Simulation summary

compound & symmetry & method & result \\
\hline
Hf4Ga3Al & Pmm2, orthorhombic & r2SCAN meta-GGA & elastic constant (C11) 219 GPa; elastic constant (C12) 111 GPa; elastic constant (C13) 53.2 GPa; elastic constant (C22) 168 GPa; elastic constant (C23) 83.0 GPa; elastic constant (C33) 289 GPa \\
YScCF2 & P3m1 & r2SCAN meta-GGA & elastic constant (C11) 238 GPa; elastic constant (C12) 91.1 GPa; elastic constant (C13) 91.5 GPa; elastic constant (C33) 143 GPa; elastic constant (C44) 97.4 GPa; elastic constant (C14) -15.7 GPa \\